Computed values

formula	system	method	remark	shortest bond from adsorbate N to surface Si [Å]
N2H4 on the bare CoSi2(111) surface, terminated by a complete Si-Co-Si trilayer	intact molecule, surface coverage 0.91 nm^-2	vdW-DF2	-	2.04
N2H4 on the bare (010) surface of orthorhombic NiSi (Pnma, b the shortest lattice parameter)	intact molecule, surface coverage 0.89 nm^-2	RPBE	the thin slab distorts; the surface is metastable, as it has a lower form; at best metastable, as a reacted form is lower in r2SCAN+rVV10	2.00